r²SCAN+rVV10 predicts that a surface C atom (bonded to 3 Si, and to Hf of the adsorbate; level with the adsorbate-free surface's top heavy atom) beside intact adsorbed HfCl4 on clean (11-20) surface of the 4H polytype of SiC (at a coverage of 0.93/nm²) has a C-Si bond length (min) of 1.84 Å, a longest C–Si bond of 1.92 Å and a distance from surface C to the bonded Hf atom of the adsorbate of 2.17 Å.